According to a mean-field microkinetic model on rev-vdW-DF2 (worse than guessing on published processes), thermal ALD of Ru on Ru(0001) from (1-isopropyl-4-methylbenzene)(cyclohexa-1,3-diene)ruthenium and N₂O (doses: 10 Pa for 2 s then 100 Pa for 10 s, with 5 s purges, chd: 1,3-cyclohexadiene, cymene: p-cymene) (remark: this model missed its lab check; the model has no sink for the precursor's carbon, so any that stays limits growth; no growth of Ru, with solid C favoured; that may be false, as this functional puts deposition too far uphill) has a net Ru growth per cycle (100 °C) of 0.00 atoms/nm² and a net Ru growth per cycle (200 °C) of 0.00 atoms/nm².
According to RPBE//r2SCAN+rVV10, the reaction OH(surface) + HCl(g) → Cl(surface) + H2O(g) on hydroxylated bixbyite Y₂O₃(111) with a bridging OH coverage of 3.1 per nm², in which 0.5 OH per nm² have been replaced by Cl (cell area 1.94 nm²) (remark: not checked against measurements) has a mean reaction energy (from zero up to this coverage) of -0.92 eV.
According to optB88-vdW//r2SCAN+rVV10, the reaction [C5H7O2]* + Ta(NMe2)5 → NMe2* + [C5H7O2]Ta(NMe2)4* (Ta(NMe2)5 = pentakis(dimethylamido)tantalum) at a full inhibitor layer of acetylacetone (enol) (bound by Hacac → C5H7O2* + ½ H2; 2.7 per nm²) on clean (111) facet of Cu (supercell area of 1.48 nm²) (remark: not checked against measurements; a product has no bond to the surface, and might desorb) has a reaction energy (from the separated reactants to the adsorbed products) of -1.48 eV.
At the DFT-r2SCAN level, interstitial B at the metastable form of the Σ5 (310)[001] symmetric tilt grain boundary in θ-CuAl2 (one segregated atom for every 0.91 nm² of boundary) (remark: not checked against measurements) shows a Rice-Wang change in the work of separation per solute atom (negative if embrittling) (solute left where the cleavage finds it) of 0.41 eV, a change in the work of separation per area (solute left where the cleavage finds it) of 0.07 J/m² and a free-surface segregation energy from an interstitial site in bulk CuAl2 (negative if bound) (solute left where the cleavage finds it) of -0.36 eV.
According to DFT-HSE06, Ca substituting for Dy in C-type Dy₂O₃ (at the 8a Wyckoff position with 6 O nearest neighbours, average distance 2.28 Å) (remark: a charge may not be stable; a lower state may be missing; a further charge may be stable; not checked against measurements) has a highest stable charge of 2 e.
According to HSE06 (relaxed in HSE06), the O₂ interstitial in amorphous InGaZnO₄ with a low mass density of 5.53 g cm⁻³ (cavity-adjacent position occupied in the 0 charge state by spin-triplet O₂, both O atoms uncoordinated by metal, ε_F at the CBM, chemical potential taken from O₂ gas) (remark: a learned potential made the glass; not checked against measurements, and a related check on crystals missed; without dispersion; one site in one model; includes a lasting rearrangement of the glass) has a formation energy (charge -2) of -0.41 eV.
At the PBEsol + transition-state theory with r2SCAN vibrations level, RhSi [Pnma] (0.2 at.% excess Si) (remark: the same calculation in r2SCAN missed its lab check on diffusion in compounds; a lower path may exist) shows a Arrhenius activation energy at 300 °C of the net-transport (not tracer) diffusivity of Rh (along a) of 3.31 eV, a log10 of the net-transport (not tracer) diffusivity of Rh in cm²/s at 100 °C (along a) of -46.8, a log10 of the net-transport (not tracer) diffusivity of Rh in cm²/s at 300 °C (along a) of -31.8 and a log10 of the net-transport (not tracer) diffusivity of Rh in cm²/s at 400 °C (along a) of -27.4.
At the DFT-r2SCAN level, a Si vacancy with added H near the interface of HfO2/SiO2 on Si0.75Ge0.25(001) strained to Si (Si₀.₇₅Ge₀.₂₅ side, 3.1 Å from interface 1, i.e. the upper (001) face of Si₀.₇₅Ge₀.₂₅ meeting SiO₂) (remark: one site in one model; the defect moves or rebonds away from this site; an unsure charge correction; not checked against measurements) shows a binding energy (positive if bound) relative to interstitial H 6.6 Å into the Si0.75Ge0.25 (Fermi level at the VBM of Si0.75Ge0.25) of -0.91 eV, a binding energy (positive if bound) relative to interstitial H 6.6 Å into the Si0.75Ge0.25 (Fermi level at mid-gap of Si0.75Ge0.25) of -1.70 eV and a binding energy (positive if bound) relative to interstitial H 6.6 Å into the Si0.75Ge0.25 (Fermi level at the CBM of Si0.75Ge0.25) of -2.82 eV.
At the RPBE level, diffusion of the Al self-interstitial along the coincidence interface of Al3Sc(111) with Ti(0001) (heterointerface cell of 1:4 surface cells at 0°, Ti lattice strained to fit by -1.6% and -1.6%) (remark: the same calculation in r2SCAN missed its lab check; an idealized interface; metastable, as the host can rebuild around the defect) shows a migration barrier (along [10-1]) of 0.10 eV, a migration barrier (along [-12-1]) of 0.10 eV, a migration barrier in the easiest direction minus the bulk's of 0.04 eV and a migration barrier in the easiest direction minus the bulk's, plus the segregation energy of -0.66 eV.
According to HSE06 on r2SCAN+rVV10 geometries, polar orthorhombic ZrO₂ (space group 29) with cation-site Sr at 3.12% and compensating O vacancies on 1.56% of the O sublattice ((001) thin film, in-plane biaxial strain 0%, one Zr₃₁SrO₆₃ quasirandom supercell, homogeneous ferroelectric switching along the polar/spacer layer-exchange path) (remark: not checked against measurements) has a switching barrier of 42.9 meV per formula unit.
According to LAK on r2SCAN geometries, an O atom (bonded to 4 In; 3.26 Å from the defect) at interstitial H (charge -1; as H on metal; nearest metals In at 1.9 Å, In at 2.0 Å, Ga at 2.6 Å, Ga at 3.1 Å and In at 3.1 Å) in amorphous indium gallium zinc oxide with an atomic ratio of In:Ga:Zn = 2:2:1 (remark: such values missed their lab check; a learned potential made the glass; usually not the lowest form at this charge) has a quadrupole coupling C_Q of ¹⁷O of 2.40 MHz.
According to r2SCAN+rVV10, the reaction Hf-O + NH3 → Hf-NH2 + H-O of one molecule with one Hf-O bond in amorphous HfSiO4 (at one 2.07 Å bond picked as typical, with the attacked Hf bonded to 6 O, and the leaving O to 1 Si and 2 Hf at angles of 100° and 141° to the bond, before the molecule comes) (remark: a learned potential made the glass) has a Bader charge of the attacked Hf of 2.69 e and a Bader charge of the leaving O of -1.43 e.
According to scalar-relativistic MP2, a neutral F atom interacting with a neutral Se atom in vacuum (lowest-energy electronic solution found, head-on encounter, energy as E_CM) (remark: not checked against measurements) has a distance of closest approach (at 1 eV) of 1.351 Å, a distance of closest approach (at 3 eV) of 1.301 Å, a distance of closest approach (at 10 eV) of 1.190 Å, a distance of closest approach (at 30 eV) of 1.040 Å, a distance of closest approach (at 100 eV) of 0.840 Å and a distance of closest approach (at 300 eV) of 0.636 Å.
According to transition-state theory on optB88-vdW//r2SCAN+rVV10, (benzene)(1,3-cyclohexadiene)ruthenium adsorbed on a full inhibitor layer of (dimethylamino)trimethylsilane (bound by SiMe3(NMe2) + H* → SiC3H9* + C2H7N; 2.8 per nm²) on a-SiO₂ slab with 4.1 surface OH per nm² (supercell area of 1.45 nm²) (remark: not checked against measurements; one patch of a glass that a learned potential made; the slab has a lower form; with estimated vibrations) has a Arrhenius activation energy of molecular desorption (250 °C) of 0.74 eV, a log10 of the rate constant of molecular desorption in s⁻¹ (150 °C) of 9.1, a log10 of the rate constant of molecular desorption in s⁻¹ (250 °C) of 10.8 and a log10 of the rate constant of molecular desorption in s⁻¹ (350 °C) of 11.9.
According to ωB97M-V/SMD//B3LYP-D4, the third intermediate in the aqueous cleavage of the Si-N bond of Si(NHSiH3)2(OH)-NHSiH3 (a cluster model of silicon nitride) by H3PO4 with H3O⁺ (3 further explicit waters, etchant at 1 mol/L, its parts already together, associative path; at this point: adduct) has a Si-N Wiberg bond order (bond to the leaving group) of 0.46, an intrinsic atomic orbital charge on the central Si of 1.78 e and an intrinsic atomic orbital charge on the leaving N of -0.93 e.
According to r2SCAN+rVV10, a free-standing (101) slab of nonpolar orthorhombic (Pbcn) Hf₀.₅Zr₀.₅O₂ with 12 cation layers (bare slab with cations ordered in alternating Hf and Zr planes, Miller indices for a 4.9 × 5.7 × 5.2 Å cell) (remark: not checked against measurements) has a mean cation Bader charge in cation layer 1 (counted from the face with the higher vacuum level) of 2.62 e, a mean cation Bader charge in cation layer 2 (counted from the face with the higher vacuum level) of 2.63 e, a mean cation Bader charge in cation layer 3 (counted from the face with the higher vacuum level) of 2.65 e, a mean cation Bader charge in cation layer 4 (counted from the face with the higher vacuum level) of 2.68 e, a mean cation Bader charge in cation layer 5 (counted from the face with the higher vacuum level) of 2.68 e and a mean cation Bader charge in cation layer 6 (counted from the face with the higher vacuum level) of 2.68 e.
At the dielectric-dependent r2SCAN hybrid on r2SCAN geometries level, Sb substituting for Ge at the Lomer dislocation in cubic Ge [Fd3̄m, cubic] (Burgers vector 1/2⟨110⟩, line along ⟨110⟩, glide plane (001), core structure: 5/7 ring, one defect per 16.1 Å of line) (remark: the same calculation in r2SCAN missed its lab check in Si; an electronic state is unsure; the crystal between the cell's cores is strongly sheared) shows a binding energy to the dislocation (positive if they attract, charge +1) of 0.41 eV.
According to r2SCAN + T-matrix and Boltzmann transport, interstitial As in 3C-SiC [F-43m] (charge +1, 2 unpaired electrons, no free-carrier scattering, 1e20 defects/cm³) (remark: this method missed its lab check on dopants that give free carriers; the defect's scattering is probably a little low; leaves out scattering by the defect's spin or reorientation; may not be converged in the phonon mesh) has a lattice thermal conductivity at 200 K of 213 W/(m K), a lattice thermal conductivity at 400 K of 132 W/(m K) and a lattice thermal conductivity at 600 K of 98.9 W/(m K).
At the ωB97X-D3(BJ) level, gaseous InMePh⁺ (singlet, cation of: methyl(phenyl)indium) shows a shortest In-C distance (center to ligand) of 2.061 Å, a longest In-C distance (center to ligand) of 2.081 Å and a C-In-C angle of 180 degrees.
According to optB86b-vdW on r2SCAN geometries, Cu on Nb's site in Nb2N [P-31m] (rich limits set by the pure elements or spontaneous vacancies, ignoring other compounds) (remark: not checked against measurements) has a solution energy (Nb-rich, Cu from bulk Cu) of 2.62 eV and a solution energy (N-rich, Cu from bulk Cu) of 1.05 eV.
At the harmonic transition-state theory on RPBE//rev-vdW-DF2 level, the reaction SiHCl3* → SiHCl2* + Cl* on Si-terminated PtSi(011) (axes b < a < c) (remark: the saddle is mainly another motion than the bond's breaking) shows a log10 of the backward rate constant in s⁻¹ (300 °C, per site at unit coverages) of -4.7 and a log10 of the reaction probability per collision from the gas (300 °C) of -12.0.
At the detailed balance with unit sticking on optB88-vdW//rev-vdW-DF2 level, CH₃C(CH₃)O adsorbed on the W (110) facet (remark: the same calculation in rev-vdW-DF2 missed its lab check on binding energies) shows a log10 of the desorption rate constant in s⁻¹ (200 °C) of -2.3, a log10 of the desorption rate constant in s⁻¹ (300 °C) of 1.3 and a log10 of the desorption rate constant in s⁻¹ (400 °C) of 3.8.
At the a mean-field microkinetic model on rev-vdW-DF2 (worse than guessing on published processes) level, thermal ALD of Rh on Rh(111) using sequential pulses of Rh(acac)3, O₂ and H₂ (doses: 10 Pa for 2 s then 100 Pa for 10 s then 100 Pa for 10 s, with 5 s purges, acac: acetylacetonate) (remark: this model missed its lab check; the model has no sink for the precursor's carbon, so any that stays limits growth; the precursor may go on decomposing, so the real window may end far lower; the film may be impure) shows a lowest temperature of the ALD window (scanned from 50 to 400 °C) of 125 °C.
At the r2SCAN+rVV10 with HSE06 band edges level, a Mg interstitial defect in monoclinic As₂Te₃ (remark: a further charge may be stable; a lower state may be missing; the guest may have taken a host atom's site; this method missed its lab check) shows a lowest stable charge of 0.00 e.
At the r2SCAN+rVV10 level, antipolar orthorhombic (Pbca) HfO2 with Ba on 3.12% of the cation sites and compensating vacancies on 1.56% of the O sites (clamped to the polar phase's (001) plane at +2% biaxial strain, in its own lowest orientation, one quasi-random Hf31BaO63 cell) (remark: not checked against measurements) shows an energy relative to the polar Pca21 film of -34.2 meV per formula unit.
According to optB88-vdW//r2SCAN+rVV10, the reaction O-H* + HfCp2Cl2 → O-Hf(C5H5)2Cl* + HCl (HfCp2Cl2 = dichlorobis(cyclopentadienyl)hafnium) on a-HfO₂ slab with 6.7 surface OH per nm² (supercell area of 1.19 nm²) (remark: not checked against measurements; one patch of a glass that a learned potential made) has a reaction energy (from the separated reactants to the adsorbed products) of -0.91 eV, a reaction energy (from the separated reactants to the separated products) of -0.38 eV and a desorption energy of the gaseous product of 0.53 eV.
According to PBE0-D3(BJ)/SMD//B3LYP-D4, the process Cl₂ + SiH₂(SiH₃)₂ → SiH₃Cl + SiH₂Cl(SiH₃) in the aqueous phase (1 molar in pure water, molecules treated as undissociated, explicit solvent omitted) (remark: checked against only a few measurements) has a Gibbs energy of reaction at 25 °C of -337.9 kJ/mol.
According to DFT-r2SCAN, an In atom (bonded to 5 O; 2.72 Å from the defect) at interstitial H (charge -1; as H on metal; nearest metals In at 1.9 Å, In at 2.0 Å, In at 2.7 Å, In at 2.9 Å and In at 3.4 Å) in In-Zn-O in the amorphous phase (In:Zn at. ratio 5:1) (remark: not checked against measurements; a learned potential made the glass; usually not the lowest form at this charge; includes a lasting rearrangement of the glass; without the cell's charged background, about 0.2 eV higher per unit of positive charge; with the core hole its sign may differ) has an initial-state In 1s binding-energy shift (relative to its element's mean in the defect-free film) of 0.32 eV and an initial-state In 1s binding-energy shift (relative to the same atom without the defect) of 0.27 eV.
According to scalar-relativistic LDA, a neutral Li atom interacting with a neutral Tc atom in vacuum (lowest-energy electronic solution found, head-on encounter, energy as E_CM) (remark: not checked against measurements) has a distance of closest approach (at 1 eV) of 1.564 Å, a distance of closest approach (at 3 eV) of 1.385 Å, a distance of closest approach (at 10 eV) of 1.153 Å, a distance of closest approach (at 30 eV) of 0.942 Å, a distance of closest approach (at 100 eV) of 0.700 Å and a distance of closest approach (at 300 eV) of 0.498 Å.
According to rev-vdW-DF2, SiH2Cl adsorbed on Si-terminated tetragonal MoSi2(112) precovered with 14.5 F per nm² (1.24 nm² cell) (remark: the surface itself rearranges; the layer rearranges into a higher form than its reference, and a lower one may exist; the layer has a lower arrangement that the search missed; may include a further rebuilding of the surface) has a shortest bond from adsorbate Si to surface Si of 2.40 Å, a Si-H bond length within the adsorbate of 1.48 Å and a Si-Cl bond length within the adsorbate of 2.08 Å.
At the DFT-r2SCAN level, one N atom replacing one O atom in amorphous In-Ga-Zn oxide (In:Ga:Zn atomic ratio 5:1:6) (charge -1, as a nitride ion, with N bonded to In at 2.17 Å, In at 2.23 Å, In at 2.24 Å, In at 2.30 Å) (remark: a learned potential made the glass) shows a highest harmonic wavenumber of the defect's atoms, with the host held of 578 cm-1 and a Bader charge of that N of -1.56 e.
At the scalar-relativistic ωB97M-V level, a neutral Al atom interacting with a neutral Pd atom in vacuum (lowest-energy electronic solution found, head-on encounter, energy as E_CM) (remark: not checked against measurements) shows a distance of closest approach (at 1 eV) of 1.693 Å, a distance of closest approach (at 3 eV) of 1.610 Å, a distance of closest approach (at 10 eV) of 1.443 Å, a distance of closest approach (at 30 eV) of 1.239 Å, a distance of closest approach (at 100 eV) of 0.995 Å and a distance of closest approach (at 300 eV) of 0.757 Å.